First-principles data

## PbB$_{4}$O$_{7}$ (lead tetraborate) (Pmn2$_{1}$, No. 31), nitrogen-on-oxygen substitution ($\mathrm{N_{O}}$), Wyckoff site 4b, x = 0.22, y = 0.87, z = 0.32
r²SCAN with HSE06 band edges results
number of unpaired electrons per defect of charge +2: 1
number of unpaired electrons per defect of charge +1: 0.00
number of unpaired electrons per defect of charge 0: 1
number of unpaired electrons per defect of charge -1: 0.00

## AgCuCdSiTe$_{4}$ (I$\bar{4}$, No. 82), tellurium vacancy ($\mathrm{V_{Te}}$)
r²SCAN+rVV10 with HSE06 band edges results
number of unpaired electrons per defect of charge 0: 0.00
number of unpaired electrons per defect of charge -1: 1
number of unpaired electrons per defect of charge -2: 0.00

## Ca$_{5}$ZnO$_{6}$ (C2/m, No. 12), aluminum-on-zinc substitution ($\mathrm{Al_{Zn}}$)
r²SCAN with HSE06 band edges results
number of unpaired electrons per defect of charge +1: 0.00
number of unpaired electrons per defect of charge 0: 1
number of unpaired electrons per defect of charge -1: 0.00

## K$_{2}$Zn(H$_{2}$P$_{2}$O$_{7}$)$_{2}$·2H$_{2}$O (P$\bar{1}$, No. 2), manganese-on-zinc substitution ($\mathrm{Mn_{Zn}}$)
r²SCAN with HSE06 band edges results
number of unpaired electrons per defect of charge +2: 3
number of unpaired electrons per defect of charge +1: 4
number of unpaired electrons per defect of charge 0: 5

## CaGeSiO$_{5}$ (C2/c, No. 15), aluminum-on-germanium substitution ($\mathrm{Al_{Ge}}$)
r²SCAN with HSE06 band edges results
remark: further charges may be stable
number of unpaired electrons per defect of charge 0: 1
number of unpaired electrons per defect of charge -1: 0.00

## GaAl$_{3}$P$_{4}$ (P$\bar{4}$3m, No. 215), vanadium-on-gallium substitution
r²SCAN with HSE06 band edges results
number of unpaired electrons per defect of charge +1: 1
number of unpaired electrons per defect of charge 0: 2
number of unpaired electrons per defect of charge -1: 3

## SrCa$_{8}$As$_{6}$ (R$\bar{3}$, No. 148), carbon-on-arsenic substitution ($\mathrm{C_{As}}$)
r²SCAN+rVV10 with HSE06 band edges results
number of unpaired electrons per defect of charge +1: 2
number of unpaired electrons per defect of charge 0: 1
number of unpaired electrons per defect of charge -1: 0.00

## Bi$_{2}$TeO$_{6}$ (P2$_{1}$/c, No. 14), antimony-on-tellurium substitution ($\mathrm{Sb_{Te}}$)
r²SCAN with HSE06 band edges results
number of unpaired electrons per defect of charge +1: 0.00
number of unpaired electrons per defect of charge 0: 1
number of unpaired electrons per defect of charge -1: 0.00

## ZnTi(BO$_{3}$)$_{2}$ (P2$_{1}$/c, No. 14), niobium-on-titanium substitution ($\mathrm{Nb_{Ti}}$)
r²SCAN with HSE06 band edges results
number of unpaired electrons per defect of charge +1: 0.00
number of unpaired electrons per defect of charge 0: 1

## ZnIn$_{2}$TeSe$_{3}$ (P1, No. 1), nitrogen-on-tellurium substitution ($\mathrm{N_{Te}}$)
r²SCAN+rVV10 with HSE06 band edges results
remark: further charges may be stable
number of unpaired electrons per defect of charge 0: 1
number of unpaired electrons per defect of charge -1: 0.00

## 3C-silicon carbide, vanadium-on-silicon substitution
r²SCAN with HSE06 band edges results
remark: further charges may be stable
number of unpaired electrons per defect of charge +1: 0.00
number of unpaired electrons per defect of charge 0: 1

## AgPO$_{3}$ (silver metaphosphate) (P2$_{1}$/c, No. 14), silver vacancy ($\mathrm{V_{Ag}}$)
r²SCAN with HSE06 band edges results
remark: further charges may be stable
number of unpaired electrons per defect of charge 0: 1
number of unpaired electrons per defect of charge -1: 0.00

## SrCa$_{2}$O$_{3}$ (P$\bar{3}$m1, No. 164), lithium-on-strontium substitution ($\mathrm{Li_{Sr}}$)
r²SCAN with HSE06 band edges results
remark: further charges may be stable
number of unpaired electrons per defect of charge 0: 1
number of unpaired electrons per defect of charge -1: 0.00

## BaMo$_{4}$O$_{8}$(PO$_{4}$)$_{2}$ (I$\bar{4}$2m, No. 121), oxygen vacancy ($\mathrm{V_{O}}$), on the 8i (0.13, 0.13, 0.59) site
r²SCAN with HSE06 band edges results
number of unpaired electrons per defect of charge +2: 0.00
number of unpaired electrons per defect of charge +1: 1
number of unpaired electrons per defect of charge 0: 0.00
number of unpaired electrons per defect of charge -1: 1

## LiNb3O8 (Cmcm), F on O's site, site 4c at 0 0.92 0.25
r²SCAN with HSE06 band edges results
remark: further charges may be stable
number of unpaired electrons per defect of charge +1: 0.00
number of unpaired electrons per defect of charge 0: 1

## PdSeO$_{3}$ (palladium selenite) (C2/m, No. 12), lithium at an interstitial site ($\mathrm{Li_{i}}$)
r²SCAN+rVV10 with HSE06 band edges results
remark: further charges may be stable
number of unpaired electrons per defect of charge +1: 0.00
number of unpaired electrons per defect of charge 0: 1

## Fe3Al2Si3 (P-1), P on Si's site, site 2i at 0.18 0.98 0.89
r²SCAN with HSE06 band edges results
number of unpaired electrons per defect of charge +1: 0.00
number of unpaired electrons per defect of charge 0: 1

## Mg$_{3}$ZnSe$_{4}$ (P$\bar{4}$3m, No. 215), zinc vacancy ($\mathrm{V_{Zn}}$)
r²SCAN+rVV10 with HSE06 band edges results
number of unpaired electrons per defect of charge -1: 1
number of unpaired electrons per defect of charge -2: 0.00

## SrMgSi (Pnma, No. 62), vanadium-on-magnesium substitution
r²SCAN with HSE06 band edges results
number of unpaired electrons per defect of charge +1: 2
number of unpaired electrons per defect of charge 0: 3

## Lu$_{2}$Ti$_{4}$O$_{11}$ (C2/c, No. 15), lutetium antisite on the titanium site ($\mathrm{Lu_{Ti}}$), 8f (0.03, 0.48, 0.4)
r²SCAN with HSE06 band edges results
remark: further charges may be stable
number of unpaired electrons per defect of charge 0: 1
number of unpaired electrons per defect of charge -1: 0.00

## GeAt$_{4}$O$_{12}$ (P$\bar{1}$, No. 2), native astatine interstitial ($\mathrm{At_{i}}$)
r²SCAN with HSE06 band edges results
number of unpaired electrons per defect of charge +5: 0.00
number of unpaired electrons per defect of charge +4: 1
number of unpaired electrons per defect of charge +3: 0.00
number of unpaired electrons per defect of charge +1: 0.00

## Cd$_{2}$OSe (I$\bar{4}$2d, No. 122), native oxygen interstitial ($\mathrm{O_{i}}$)
r²SCAN with HSE06 band edges results
number of unpaired electrons per defect of charge +2: 0.00
number of unpaired electrons per defect of charge +1: 1
number of unpaired electrons per defect of charge 0: 0.00

## kesterite-type CZTS, antimony-on-tin substitution ($\mathrm{Sb_{Sn}}$)
r²SCAN with HSE06 band edges results
number of unpaired electrons per defect of charge +1: 0.00
number of unpaired electrons per defect of charge 0: 1
number of unpaired electrons per defect of charge -1: 0.00

## Ca$_{8}$AsP$_{3}$I$_{4}$ (R$\bar{3}$m, No. 166), calcium vacancy ($\mathrm{V_{Ca}}$), Wyck. 6c, x/a = 0, y/b = 0, z/c = 0.27
r²SCAN+rVV10 with HSE06 band edges results
number of unpaired electrons per defect of charge -1: 1
number of unpaired electrons per defect of charge -2: 0.00